When a Si atom (bonded to 4 O at 1.62 to 1.63 Å; 5.8 Å into the amorphous SiO2 from the interface) in a stack of amorphous SiO2 film on a β-Ga2O3(001) substrate is calculated with r2SCAN ΔSCF on HSE06 geometries (remark: atoms' shifts narrowly missed their lab check; one small model of the interface; the frozen core made Si's shifts 12% too large in test molecules), the core-level shift (CLS) of Si 2p from its mean binding energy at interior sites of the amorphous SiO2 is 0.02 eV. We ran LC-ωPBE-D3(BJ)/SMD//B3LYP-D4 with no outer waters on the aqueous speciation reaction [MoO2(OH)2(H2O)] + C6H5NO2 = [MoO2(C6H4NO2)(OH)(H2O)] + H2O (ligand, in any protonation state: picolinate) (remark: not checked against measurements, and ωB97M-V/SMD's mean absolute error on binding constants is 8.1 log units) and found that its log_10 K (25 °C) is 5.6.